DFT results

When interstitial argon diffusion in tantalum(III) nitride (TaN) (No. 187) (between jumps Ar replaces a lattice N and forces it out, taken at the rate-limiting saddle for 3D migration, where Ar adjoins 3 N and 4 Ta and host N lies off the regular sites) is calculated with r2SCAN meta-GGA, the Ar Bader charge is -0.47 e and the argon atomic volume V from Bader partitioning is 10.9 Å³.
When interstitial argon in zirconium disilicide (ZrSi2) (No. 63) (a further low-energy defect structure, host Si dislodged to an off-lattice position by Ar taking its site, 2 Zr and 7 Si around the Ar atom, which lies 0.66 Å from the closest ideal Si site) is calculated with r2SCAN meta-GGA, the Ar Bader charge is -0.23 e and the argon atomic volume V from Bader partitioning is 15.7 Å³.
We ran r²SCAN+rVV10 on one Ar atom in vitreous Hf2Si2O5N2 (transition state with closest guest–host pair Ar···O at 2.51 Å, in one cell's bottleneck centred 1.04 Å from the nearest atom of the glass without the guest) (remark: a learned potential made the glass; bonds of the glass change; what the saddle joins is unconfirmed; the top is approximate, as no saddle converged) and found that its q_Bader(Ar) is -0.01 e, its largest single-atom displacement of the glass network is 1.63 Å and its glass strain energy is 3.17 eV.